First-principles data

Compound & Space group & System & Method & Result \\
\hline
BaSrHfS4 & Cmmm & +1% biaxial strain in the (001) plane & DFT (PBEsol) & ΔE vs. the undeformed cell 1.688 meV/atom; mean in-plane normal stress in the tension-positive convention 1.030 GPa \\
Cs$_3$I$_2$ORb & Immm & +2% biaxial strain in the (001) plane & r2SCAN meta-GGA & ΔE vs. the undeformed cell 2.615 meV/atom; mean in-plane normal stress in the tension-positive convention 0.472 GPa \\
Pb$_3$Se$_5$Sn$_2$ & I4/mmm & +1% biaxial strain in the (001) plane & MS2 & ΔE vs. the undeformed cell 2.347 meV/atom; mean in-plane normal stress in the tension-positive convention 1.355 GPa \\
Sr3SiO & Imma & +0.5% biaxial strain in the (100) plane & DFT (PBEsol) & ΔE vs. the undeformed cell 0.420 meV/atom; mean in-plane normal stress in the tension-positive convention 0.577 GPa \\
ordered Si$_{0.375}$Ge$_{0.625}$ & R3m & +1.5% biaxial strain in the (0001) plane & r2SCAN meta-GGA & ΔE vs. the undeformed cell 5.651 meV/atom; mean in-plane normal stress in the tension-positive convention 2.830 GPa \\
Mg$_2$S$_5$Se$_2$Sn$_5$ & R3m & -2.4% biaxial strain in the (10-10) plane & MACE-MPA-0 (machine-learned potential) & ΔE vs. the undeformed cell 6.716 meV/atom; mean in-plane normal stress in the tension-positive convention -1.821 GPa \\
La$_4$O$_{12}$Ti$_3$ & R$\bar{3}$ & -0.8% biaxial strain in the (0001) plane & r2SCAN meta-GGA & ΔE vs. the undeformed cell 1.920 meV/atom; mean in-plane normal stress in the tension-positive convention -2.856 GPa \\
NiPtSi$_2$ & Pm & -1.6% biaxial strain in the (001) plane & SevenNet-l3i5 (machine-learned potential) & ΔE vs. the undeformed cell 4.025 meV/atom; mean in-plane normal stress in the tension-positive convention -2.959 GPa \\
PbSeSnTe & P4mm & +1.5% uniaxial strain along [001] & PET-MAD-S 1.6 (machine-learned potential) & ΔE vs. the undeformed cell 1.399 meV/atom; uniaxial tensile stress (negative in compression) 0.892 GPa \\
ordered Hg$_{0.8}$Zn$_{0.2}$Se$_{0.4}$Te$_{0.6}$ & R3m & +3% shear strain between [0001] and [1-100] & BEEF-vdW & ΔE vs. the undeformed cell 1.065 meV/atom; τ 0.321 GPa \\
Al$_2$Ga$_5$P$_3$Sb$_4$ & R3m & +3% biaxial strain in the (0001) plane & r2SCAN meta-GGA & ΔE vs. the undeformed cell 18.71 meV/atom; mean in-plane normal stress in the tension-positive convention 3.848 GPa \\
Ta2SnO6 & C2/c & -3% biaxial strain in the (010) plane & PET-OMAD-S (machine-learned potential) & ΔE vs. the undeformed cell 13.42 meV/atom; mean in-plane normal stress in the tension-positive convention -5.681 GPa \\
Ti6C3N2 & C2/m & -1% biaxial strain in the (010) plane & SevenNet-l3i5 (machine-learned potential) & ΔE vs. the undeformed cell 3.084 meV/atom; mean in-plane normal stress in the tension-positive convention -4.558 GPa \\
Ca6AlSnO2 & Fm-3m & +3% biaxial strain in the (001) plane, other dimensions held & PET-MAD-S 1.6 (machine-learned potential) & ΔE vs. the undeformed cell 15.13 meV/atom; mean in-plane normal stress in the tension-positive convention 3.336 GPa \\
Br$_3$ClCs$_2$Ge & Immm & -1% biaxial strain in the (001) plane & PET-OMAD-S (machine-learned potential) & ΔE vs. the undeformed cell 1.079 meV/atom; mean in-plane normal stress in the tension-positive convention -0.493 GPa \\
Fe$_3$Ni$_{12}$Pd & P4/mmm & +1.5% shear strain between [001] and [110] & PET-OMat-S (machine-learned potential) & ΔE vs. the undeformed cell 0.979 meV/atom; τ 1.865 GPa \\